DFT results

| Compound | System | Functional | Remark | Result |
|---|---|---|---|---|
| a-HfO₂ with a surface OH coverage of 6.7 per nm² | tetrakis(ethylmethylamido)hafnium adsorbed on a full inhibitor layer of acetylacetone (enol) (bound by Hacac + OH* → C5H7O2* + H2O; 3.3 per nm²), less one molecule per cell,, 1.19 nm² cell | transition-state theory on HSE06-D3(BJ)//r2SCAN+rVV10 | not checked against measurements; crowded by its periodic images; one patch of a glass that a learned potential made; with estimated vibrations | Arrhenius desorption activation energy of the intact molecule at 250 °C 0.91 eV; log10 of the rate constant for non-dissociative desorption in s⁻¹ at 150 °C 9.5; log10 of the rate constant for non-dissociative desorption in s⁻¹ at 250 °C 11.6; log10 of the rate constant for non-dissociative desorption in s⁻¹ at 350 °C 13.0 |
| a-SiO₂ with a surface OH coverage of 4.1 per nm² | bis(cyclopentadienyl)cobalt adsorbed on a full inhibitor layer of (dimethylamino)trimethylsilane (bound by SiMe3(NMe2) + H* → SiC3H9* + C2H7N; 2.8 per nm²), less one molecule per cell,, 1.45 nm² cell | transition-state theory on rev-vdW-DF2//r2SCAN+rVV10 | not checked against measurements; one patch of a glass that a learned potential made; the slab has a lower form; with estimated vibrations | Arrhenius desorption activation energy of the intact molecule at 250 °C 0.56 eV; log10 of the rate constant for non-dissociative desorption in s⁻¹ at 150 °C 9.4; log10 of the rate constant for non-dissociative desorption in s⁻¹ at 250 °C 10.8; log10 of the rate constant for non-dissociative desorption in s⁻¹ at 350 °C 11.6 |
| amorphous Ta2O5 with 4.7 OH per nm² | tris(acetylacetonato)ruthenium adsorbed, 1.27 nm² cell | transition-state theory on optB88-vdW//r2SCAN+rVV10 | not checked against measurements; crowded by its periodic images; one patch of a glass that a learned potential made; the slab has a lower form | Arrhenius desorption activation energy of the intact molecule at 250 °C 2.03 eV; log10 of the rate constant for non-dissociative desorption in s⁻¹ at 150 °C -2.5; log10 of the rate constant for non-dissociative desorption in s⁻¹ at 250 °C 2.1; log10 of the rate constant for non-dissociative desorption in s⁻¹ at 350 °C 5.2; log10 of the rate constant for non-dissociative desorption in s⁻¹ at 450 °C 7.5 |
| bare W(110) | HfCl4 adsorbed on a full inhibitor layer of 1,2-ethanedithiol (bound by ethanedithiol → C2H4* + 2 S* + H2; 2.0 per nm²), less one molecule per cell,, 1.48 nm² cell | transition-state theory on rev-vdW-DF2//r2SCAN+rVV10 | not checked against measurements; with estimated vibrations | Arrhenius desorption activation energy of the intact molecule at 250 °C 1.89 eV; log10 of the rate constant for non-dissociative desorption in s⁻¹ at 150 °C -4.2; log10 of the rate constant for non-dissociative desorption in s⁻¹ at 250 °C 0.1; log10 of the rate constant for non-dissociative desorption in s⁻¹ at 350 °C 3.0 |
| amorphous Si3N4 with 4.3 NH2 and 4.3 NH per nm² | tricarbonyl(cycloheptatriene)molybdenum adsorbed on a full inhibitor layer of acetic acid (bound by AcOH + NH2* → C2H3O2* + NH3; 4.3 per nm²), 1.16 nm² cell | transition-state theory on r2SCAN+rVV10 | not checked against measurements; one patch of a glass that a learned potential made; the slab has a lower form; with estimated vibrations | Arrhenius desorption activation energy of the intact molecule at 250 °C 0.76 eV; log10(ν_des / s⁻¹) for desorption of the intact molecule at 250 °C 17.9; log10 of the rate constant for non-dissociative desorption in s⁻¹ at 150 °C 8.8; log10 of the rate constant for non-dissociative desorption in s⁻¹ at 250 °C 10.6; log10 of the rate constant for non-dissociative desorption in s⁻¹ at 350 °C 11.8 |
| amorphous WO₃ surface bearing 4.1 OH groups per square nanometer, a model of the native oxide on W metal | butanal adsorbed, 1.46 nm² cell | transition-state theory on ωB97M-V//r2SCAN+rVV10 | not checked against measurements; one patch of a glass that a learned potential made | Arrhenius desorption activation energy of the intact molecule at 250 °C 0.94 eV; log10 of the rate constant for non-dissociative desorption in s⁻¹ at 150 °C 6.2; log10 of the rate constant for non-dissociative desorption in s⁻¹ at 250 °C 8.3; log10 of the rate constant for non-dissociative desorption in s⁻¹ at 350 °C 9.7; log10 of the rate constant for non-dissociative desorption in s⁻¹ at 450 °C 10.8 |
| a-Al₂O₃ with a surface OH coverage of 7.2 per nm² | MoOCl4 adsorbed on a full inhibitor layer of bis(dimethylamino)dimethylsilane (bound by SiMe2(NMe2)2 + H* → SiC4H12N* + C2H7N; 1.8 per nm²), less one molecule per cell,, 1.11 nm² cell | transition-state theory on r2SCAN+rVV10 | not checked against measurements; one patch of a glass that a learned potential made; the slab has a lower form; with estimated vibrations | Arrhenius desorption activation energy of the intact molecule at 400 °C 1.03 eV; log10(ν_des / s⁻¹) for desorption of the intact molecule at 400 °C 17.6; log10 of the rate constant for non-dissociative desorption in s⁻¹ at 250 °C 7.7; log10 of the rate constant for non-dissociative desorption in s⁻¹ at 400 °C 9.9; log10 of the rate constant for non-dissociative desorption in s⁻¹ at 550 °C 11.3 |
| a-TiO₂ with a surface OH coverage of 4.1 per nm² | dichlorobis(cyclopentadienyl)hafnium adsorbed, 1.46 nm² cell | transition-state theory on HSE06-D3(BJ)//r2SCAN+rVV10 | not checked against measurements; one patch of a glass that a learned potential made | Arrhenius desorption activation energy of the intact molecule at 250 °C 1.53 eV; log10 of the rate constant for non-dissociative desorption in s⁻¹ at 150 °C 0.7; log10 of the rate constant for non-dissociative desorption in s⁻¹ at 250 °C 4.2; log10 of the rate constant for non-dissociative desorption in s⁻¹ at 350 °C 6.5; log10 of the rate constant for non-dissociative desorption in s⁻¹ at 450 °C 8.2 |
| clean (0001) surface of ruthenium | (1-ethyl-1,4-cyclohexadiene)(ethylbenzene)ruthenium adsorbed on a full inhibitor layer of (dimethylamino)trimethylsilane (bound by SiMe3(NMe2) → SiC5H14N* + ½ H2; 1.9 per nm²), less one molecule per cell,, 1.57 nm² cell | transition-state theory on rev-vdW-DF2//r2SCAN+rVV10 | not checked against measurements; with estimated vibrations | Arrhenius desorption activation energy of the intact molecule at 250 °C 1.25 eV; log10 of the rate constant for non-dissociative desorption in s⁻¹ at 150 °C 2.3; log10 of the rate constant for non-dissociative desorption in s⁻¹ at 250 °C 5.1; log10 of the rate constant for non-dissociative desorption in s⁻¹ at 350 °C 7.0 |
| clean TiN(100) | pyrrole adsorbed, 1.16 nm² cell | transition-state theory on r2SCAN+rVV10 | not checked against measurements | Arrhenius desorption activation energy of the intact molecule at 250 °C 0.69 eV; log10(ν_des / s⁻¹) for desorption of the intact molecule at 250 °C 16.1; log10 of the rate constant for non-dissociative desorption in s⁻¹ at 150 °C 7.8; log10 of the rate constant for non-dissociative desorption in s⁻¹ at 250 °C 9.4; log10 of the rate constant for non-dissociative desorption in s⁻¹ at 350 °C 10.5; log10 of the rate constant for non-dissociative desorption in s⁻¹ at 450 °C 11.2 |
| clean (111) surface of copper | RuO4 adsorbed on a full inhibitor layer of pyridine (bound by pyridine → C5H4N* + ½ H2; 4.7 per nm²), less one molecule per cell,, 1.48 nm² cell | transition-state theory on r2SCAN+rVV10 | not checked against measurements; with estimated vibrations | Arrhenius desorption activation energy of the intact molecule at 250 °C 3.62 eV; log10(ν_des / s⁻¹) for desorption of the intact molecule at 250 °C 17.0; log10 of the rate constant for non-dissociative desorption in s⁻¹ at 150 °C -26.1; log10 of the rate constant for non-dissociative desorption in s⁻¹ at 250 °C -17.8; log10 of the rate constant for non-dissociative desorption in s⁻¹ at 350 °C -12.2 |
| bare Mo(110) | MoO2Cl2 adsorbed on a full inhibitor layer of 2,2,6,6-tetramethyl-3,5-heptanedione (enol) (bound by Hthd → C11H19O2* + ½ H2; 1.3 per nm²), less one molecule per cell,, 1.54 nm² cell | transition-state theory on rev-vdW-DF2//r2SCAN+rVV10 | not checked against measurements; with estimated vibrations | Arrhenius desorption activation energy of the intact molecule at 400 °C 4.33 eV; log10 of the rate constant for non-dissociative desorption in s⁻¹ at 250 °C -23.6; log10 of the rate constant for non-dissociative desorption in s⁻¹ at 400 °C -14.3; log10 of the rate constant for non-dissociative desorption in s⁻¹ at 550 °C -8.4 |
| clean NiSi(010) (Pnma setting, b the shortest axis) | tricarbonyl(trimethylenemethane)ruthenium adsorbed on a full inhibitor layer of aniline (bound by aniline → C6H6N* + H*; 2.7 per nm²), 1.13 nm² cell | transition-state theory on optB88-vdW//r2SCAN+rVV10 | not checked against measurements; the slab has a lower form; with estimated vibrations | Arrhenius desorption activation energy of the intact molecule at 250 °C 0.86 eV; log10 of the rate constant for non-dissociative desorption in s⁻¹ at 150 °C 7.3; log10 of the rate constant for non-dissociative desorption in s⁻¹ at 250 °C 9.3; log10 of the rate constant for non-dissociative desorption in s⁻¹ at 350 °C 10.6 |
| hydroxylated (1̄11) surface of monoclinic ZrO₂, with 4.5 bridging OH groups per nm² | tricarbonyl(trimethylenemethane)ruthenium adsorbed on a full inhibitor layer of acetylacetone (enol) (bound by Hacac + OH* → C5H7O2* + H2O; 3.0 per nm²), less one molecule per cell,, 1.33 nm² cell | transition-state theory on ωB97M-V//r2SCAN+rVV10 | not checked against measurements; the reference layer relaxed to a lower form; with estimated vibrations | Arrhenius desorption activation energy of the intact molecule at 250 °C 0.57 eV; log10 of the rate constant for non-dissociative desorption in s⁻¹ at 150 °C 10.8; log10 of the rate constant for non-dissociative desorption in s⁻¹ at 250 °C 12.1; log10 of the rate constant for non-dissociative desorption in s⁻¹ at 350 °C 13.0 |